{"formula": "Zr4TaN4", "sg": "I4/m", "case": "(001) surface, 4.6 Å film", "xc": "r2SCAN", "DOS within ~0.2 eV of EF [states/eV per atom]": 0.440}
{"formula": "Hf4MnRh3(110) surface", "sg": "P4/mmm", "case": "4.5 Å thick layer", "xc": "HSE06", "DOS within ~0.2 eV of EF [states/eV per atom]": 0.484, "near-EF spin polarization [%]": -24.37, "largest local magnetic moment (spin contribution) [μ_B]": 3.572}